DFT results

compound; symmetry; system; functional; remark; result
MnAu2Zn; Fm-3m; (110) surface, 4.4 Å film; HSE06; -; "density of states N(E) averaged over approximately E_F ± 0.2 eV 0.384 states/eV per atom; maximum site-projected spin moment 4.585 μB"
BaCu2In; R-3m; (11-20) surface, 9.0 Å film; HSE06; -; density of states N(E) averaged over approximately E_F ± 0.2 eV 0.518 states/eV per atom
BaMg3; Fm-3m, no. 225; -; LDA; -; density of states N(E) averaged over approximately E_F ± 0.2 eV 0.816 states/eV per atom
Hf2ZrTaSe8; Pm, no. 6; two-dimensional (2D) nanosheet, 1L; r²SCAN+D3(BJ); -; density of states N(E) averaged over approximately E_F ± 0.2 eV 0.301 states/eV per atom
Ti2In5; -; (100) surface slab, slab thickness of about 10 Å; PBEsol; doubtful: the cells may be in different spin or electronic states, so their differences needn't come from the stated change; density of states N(E) averaged over approximately E_F ± 0.2 eV 0.972 states/eV per atom
Cu6Zn5Al; Cmmm, no. 65; (010) slab, 18.9 Å slab; HSE06; -; density of states N(E) averaged over approximately E_F ± 0.2 eV 0.222 states/eV per atom
Th2Ge; I4/mcm, no. 140; (101) slab, 11.6 Å slab; r2SCAN; -; density of states N(E) averaged over approximately E_F ± 0.2 eV 0.931 states/eV per atom
Zr2ZnAl; Amm2, no. 38; (010) slab, 5.0 Å slab; r²SCAN+rVV10+SOC; -; density of states N(E) averaged over approximately E_F ± 0.2 eV 1.159 states/eV per atom
Nb2Ni7; C2/m; (001) surface, 17.6 Å film; rMS-RPBEl; -; density of states N(E) averaged over approximately E_F ± 0.2 eV 0.848 states/eV per atom
AgCu2Al; Pmmn, no. 59; -; PBEsol+D3(BJ); -; density of states N(E) averaged over approximately E_F ± 0.2 eV 0.328 states/eV per atom
MnIrCoAl; F-43m, no. 216; (110) slab, 10.3 Å slab; HSE06; -; "density of states N(E) averaged over approximately E_F ± 0.2 eV 0.292 states/eV per atom; near-E_F spin polarization 1.79 %; maximum site-projected spin moment 4.138 μB"
Hf4CuZn; P4/mcc, no. 124; (101) slab, 5.9 Å slab; PBEsol; -; density of states N(E) averaged over approximately E_F ± 0.2 eV 1.292 states/eV per atom
BaMg5Pt2; Immm, no. 71; (100) slab, 10.8 Å slab; GAM; doubtful; density of states N(E) averaged over approximately E_F ± 0.2 eV 0.454 states/eV per atom
La2Pd6Zn; P-3m1; (0001) surface, 11.7 Å film; PBEsol; -; density of states N(E) averaged over approximately E_F ± 0.2 eV 0.193 states/eV per atom
Ba2YS3; C2/m, no. 12; (010) slab, 6.3 Å slab; HSE06; -; density of states N(E) averaged over approximately E_F ± 0.2 eV 0.310 states/eV per atom
Ca5Zn4Ga; P4/mmm, no. 123; (110) slab, 10.2 Å slab; N12; -; density of states N(E) averaged over approximately E_F ± 0.2 eV 0.731 states/eV per atom
Ga3NAsSb; Imm2; (100) surface, 7.5 Å film; HSE06; -; density of states N(E) averaged over approximately E_F ± 0.2 eV 0.093 states/eV per atom
LaAg2Zn; R-3m; (11-20) surface, 9.1 Å film; rev-vdW-DF2; -; density of states N(E) averaged over approximately E_F ± 0.2 eV 0.777 states/eV per atom
Y2PtTe; R-3m; (11-20) surface, 10.2 Å film; HISS; -; density of states N(E) averaged over approximately E_F ± 0.2 eV 0.399 states/eV per atom
TaWMo2P4; P3m1, no. 156; (11-20) slab, 6.4 Å slab; optB88-vdW; -; density of states N(E) averaged over approximately E_F ± 0.2 eV 0.853 states/eV per atom
Fe2Co2PtNi; P-3m1, no. 164; (11-20) slab, 8.1 Å slab; HISS; doubtful: the cells may be in different spin or electronic states, so their differences needn't come from the stated change; "density of states N(E) averaged over approximately E_F ± 0.2 eV 0.166 states/eV per atom; near-E_F spin polarization 44.23 %"
D022 WNi3; -; (100) slab, 3.5 Å slab; optB86b-vdW; -; density of states N(E) averaged over approximately E_F ± 0.2 eV 1.341 states/eV per atom
SnTe3; P4/mmm, no. 123; (110) slab, 15.7 Å slab; r2SCAN; doubtful; density of states N(E) averaged over approximately E_F ± 0.2 eV 0.346 states/eV per atom
Nb3WMo2; -; (010) surface slab, approximately 8 Å in thickness, {100}-oriented with respect to the parent tetragonal axes; r2SCAN; -; density of states N(E) averaged over approximately E_F ± 0.2 eV 0.970 states/eV per atom